DFT results

With HSE06 (relaxed in HSE06), we obtain for two H trapped at one O vacancy in amorphous Ga–Zn–O with an Ga:Zn cation ratio of 2:1 (mean of the values at the individual sites) (remark: a learned potential made the glass; not checked against measurements; the RPA puts such levels lower in energy) a transition level below conduction band (+2/0) of 0.09 eV and a transition level below conduction band (+2/0, after any downhill hop at each charge) of 0.14 eV. Calculations on the reaction Ca-O + H2O → Ca-OH + H-O of one molecule with one Ca-O bond in vitreous CaMgSi₂O₆ (at one 2.36 Å bond picked as typical, with the attacked Ca bonded to 6 O, and the leaving O to 1 Si, 1 Mg and 1 Ca at angles of 104° and 129° to the bond, before the molecule comes) with r2SCAN+rVV10 (remark: a learned potential made the glass) yield a Bader charge of the attacked Ca of 1.66 e and a Bader charge of the leaving O of -1.61 e. Calculations on CuS2 (Pnnm) with LAK (remark: not checked against measurements) yield a ballistic conductance per area (across the (001) plane) of 0.579 ×10¹⁵ S/m², a ballistic conductance per area (across the (100) plane) of 0.712 ×10¹⁵ S/m², a ballistic conductance per area (across the (010) plane) of 0.493 ×10¹⁵ S/m², a ballistic conductance per area (across the (110) plane) of 0.663 ×10¹⁵ S/m², a ballistic conductance per area (across the (101) plane) of 0.610 ×10¹⁵ S/m² and a ballistic conductance per area (across the (011) plane) of 0.578 ×10¹⁵ S/m². Calculations on the reaction ZrH₃Cl(g) → ZrH₂Cl(g) + H(g) with CCSD(T)//ωB97X-D3(BJ) (remark: not checked against measurements; a structure keeps a stray imaginary mode) yield a bond dissociation energy at 0 K of 3.05 eV. Calculations on D022 NbAl₃ (I4/mmm) (at the r2SCAN equilibrium geometry) with LAK yield a ballistic conductance per area (across the (001) plane) of 0.105 ×10¹⁵ S/m², a ballistic conductance per area (across the (100) plane) of 0.0829 ×10¹⁵ S/m², a ballistic conductance per area (across the (110) plane) of 0.0807 ×10¹⁵ S/m², a ballistic conductance per area (across the (101) plane) of 0.0912 ×10¹⁵ S/m² and a ballistic conductance per area (across the (111) plane) of 0.0867 ×10¹⁵ S/m². Calculations on the reaction CH3CH2OH* → CH3CH2O* + H* on Ru(0001) precovered with 1.3 PhEt per nm² (1.59 nm² cell, PhEt: ethylbenzene) with r2SCAN+rVV10//rev-vdW-DF2 (remark: the same calculation in rev-vdW-DF2 missed its lab check on clean surfaces' barriers; the clean surface's cell may differ in width) yield an energy of the transition state less that on the clean surface, both relative to the gas of 0.11 eV. Calculations on gaseous RhO(OH)⁻ (quartet, anion of: hydroxooxorhodium) with ωB97M-V//ωB97X-D3(BJ) (remark: the doublet is spin-contaminated, so the true gap may differ much) yield an electronic energy of the doublet relative to the quartet of 0.31 eV. Calculations on In₂Au₂Ba (Pnma) (structure optimized with r2SCAN, axes chosen so that c > a > b) with HSE06 + Boltzmann transport with a constant mean free path (remark: not checked against measurements) yield a transverse orbital magnetoresistance Δρ/ρ (averaged over three axes, with field times mean free path at 100 T nm) of 5.1 %, a transverse orbital magnetoresistance Δρ/ρ (averaged over three axes, with field times mean free path at 1000 T nm) of 95 %, a longitudinal orbital magnetoresistance Δρ/ρ (averaged over three axes, with field times mean free path at 100 T nm) of 2.5 % and a longitudinal orbital magnetoresistance Δρ/ρ (averaged over three axes, with field times mean free path at 1000 T nm) of 35 %. Calculations on the protolytic elimination of HCl from SiHCl₃ + CH₃CH(CH₃)OH to form SiHCl₂OCH(CH₃)₂ in the gas phase with ωB97X-D3(BJ) yield a reaction entropy at 298 K and 1 bar of -23.1 J/(mol K) and a zero-point contribution to the reaction enthalpy of -9.4 kJ/mol. With HSE06 on r2SCAN geometries, we obtain for an O atom (bonded to 1 In, 1 Ga and 1 Zn; to 2 In, 1 Ga and 1 Zn without the defect; 1.54 Å from the defect) at interstitial H (charge -1; as a hydroxyl; nearest metals Ga at 2.4 Å, Ga at 2.6 Å, Zn at 2.6 Å, In at 2.7 Å and In at 2.8 Å) in amorphous In-Ga-Zn-O (In:Ga:Zn = 5:1:3) (remark: such values missed their lab check; a learned potential made the glass; it may ionize in a larger cell; metals trap two of the electrons, and in HSE06 such forms are almost never as stable as charge +1; includes a lasting rearrangement of the glass) a quadrupole coupling C_Q of ¹⁷O of -3.07 MHz. Calculations on a Mn substitutional on Ga in ZnGaInO₄ (P2/m) (Ga and Zn ordered in rows, charge 0, spin 2, about Cs symmetry, nucleus: O with 1 Ga at 1.87 Å, 1 Mn at 1.97 Å and 1 Zn at 1.98 Å, 1.97 Å from the atom with the most spin, mean of 2 alike) with hybrid DFT (HSE06) yield a principal ¹⁷O hyperfine value (smallest in size) of -6.26 MHz, a principal ¹⁷O hyperfine value (middle in size) of -7.16 MHz, a principal ¹⁷O hyperfine value (largest in size) of -8.13 MHz and a core-polarization part of the isotropic ¹⁷O hyperfine coupling of 1.27 MHz. With r2SCAN+rVV10, we obtain for the etch step *InF4 + *O + HF(g) + HF(g) → *InF4-F + *O-H + HF(g) (HF splitting its H-F bond over InF4 and O, with a second HF as the proton's relay) on In₂O₃(111) (bixbyite, Ia-3, fluorinated surface, 10.1 F/nm²) (surface unit cell of 1.78 nm²) (remark: the surface has many forms, and lower ones may exist) a zero-point correction to the reaction energy (from the separated reactants to the separated products) of 0.10 eV.